La₆LuScO₂ in Fm3̄m (-1% biaxial strain parallel to (001)) was studied in r2SCAN+D3(BJ), where its calculated band gap equals 0.00 eV.
Experiment gives Lu2O3 (cubic, Ia-3) a band gap of 5.8 eV. Within TASK, lutetium sesquioxide (Lu₂O₃) in Pnma is found to have a calculated band gap of 4.19 eV.
Within r2SCANh, Na₂SrSbF in P4/mmm is found to have a calculated band gap of 1.76 eV.
Within DSH, Mg₂Cd₃S₄Se in R3m is found to have a calculated band gap of 2.74 eV.
Within N12-SX, TaWSe₂Te₂ in P3m1 (+1% biaxial strain parallel to (0001)) is found to have a calculated band gap of 0.00 eV.
InAl3As4 in Pmm2 was studied in HISS, where its calculated band gap equals 2.24 eV.
When unstrained WS2 (3R, R3m) is measured, the optical gap is 2.07 eV. Within DD-RSH-CAM, 3R-tungsten(IV) sulfide (+6.75% shear, axes [112̄0] and [0001]) is found to have a calculated band gap of 1.75 eV.
HgZn₃SeTe₃ in Pmm2 was studied in HSE06, where its calculated band gap equals 1.19 eV.
Hf₂TiGeO₈ in C222 (in the unit cell of Hf₂SnGeO₈) was studied in GW (G0W0 from PBEsol), where its calculated band gap equals 4.74 eV.
Y2PtAg in P4/mmm was studied in LDA (VWN), where its calculated band gap equals 0.00 eV.
Na2ZnSnSTe3 in Cm was studied in HSE06, where its calculated band gap equals 0.84 eV.
Within HSE06, HgSiN₂ in I4̄2d is found to have a calculated band gap of 1.64 eV.
Within LDA, Ge₂N₂O in Cmc2₁ (uniaxial strain ∥ [010]: -1%) is found to have a calculated band gap of 2.93 eV.
Within HSE03+SOC, ZrTiTe₄ in P2/m (uniaxial strain ∥ [001]: -3%) is found to have a calculated band gap of 0.00 eV.
In experiments on BaO (phase not stated), the band gap is 3.98 eV (2 K, direct, at X). Within evGW0@PBEsol, NiAs-type baria in P6₃/mmc is found to have a calculated band gap of 3.82 eV.
BaRh₂Sn in R3̄m (uniaxial strain ∥ [0001]: +1.5%, transverse dimensions constant) was studied in HSE12s, where its calculated band gap equals 0.00 eV.
Within vdW-DF3-opt2, MgCdTe₂ in R3m is found to have a calculated band gap of 1.21 eV.
Within HSE12, CoPt₂Ni in P2/m is found to have a calculated band gap of 0.00 eV.
Ba₂Ag₂PAs in Amm2 was studied in LDA, where its calculated band gap equals 0.00 eV.
Within HISS, Ga₅AlN₄P₂ in P3m1 is found to have a calculated band gap of 0.00 eV.
As measured, unstrained GaP0.5As0.5 (alloy, F-43m) has a band gap of 2.05 eV. CuPt-ordered Ga2PAs in R3m (+1% biaxial strain in the (0001) plane, other dimensions held) was studied in LDA, where its calculated band gap equals 0.71 eV.
Within HSEsol, AgSbS in C2/m (at 3 GPa) is found to have a calculated band gap of 0.41 eV.
In the lab, GaSe (phase not stated) shows a band gap of 2.02 eV. gallium monoselenide (GaSe) in C2/m was studied in HSE06+D3(BJ), where its calculated band gap equals 2.10 eV.
CrPd₄ in I4/m was studied in HSE06 (remark: not the ground state), where its calculated band gap equals 0.00 eV.